First-principles data

At the BEEF-vdW level, a 2D form of In8TeS2Se5 in Pm (2-layer) (remark: doubtful) shows an electron affinity of 4.65 eV.
According to PET-OMat-S (machine-learned potential), Mg2Au3Ag4 in C2/m has a volume of 17.8 Å³/atom.
According to DFT-LDA, a neutral Ge vacancy (VGe) (site 2 of 2) in Sc2Ge2Te5 in R3m (simulation box of 36 atoms) has a density of states within about 0.4 eV of the Fermi level of 0.267 states/eV per atom.
At the DFT (PBEsol) level, substitutional Nb on the Mo site (NbMo) in MoRu5 in Amm2 (1/6 substitution) shows a substitution energy of -0.11 eV.
According to r2SCAN meta-GGA, a neutral P vacancy (VP) in Sc3P in Pnma (simulation box of 32 atoms) has a mean outward shift of the defect site's first shell of neighbours of -0.007 Å and a largest shift of a host atom of 0.115 Å.
According to PET-OMat-S (machine-learned potential), a neutral Ni-on-Al antisite in NiCu2Al4 in I4/mmm (28-atom cell, from the pure elements) has a formation energy of 0.02 eV.
According to TPSSh, neutral Se on the Hg site (SeHg) (site 2 of 3) in Cd3Hg3SeTe5 in Pmm2 (simulation box of 24 atoms) has a computed widest gap near the Fermi level of 0.960 eV and a computed gap between filled and empty levels of 0.960 eV.
At the mBEEF level, the (100) surface of Pt2Pd4In in C2/m (8.6 Å thick layer) (remark: doubtful: it includes the strain energy of another functional's geometry) shows a surface energy of 1.69 J/m2.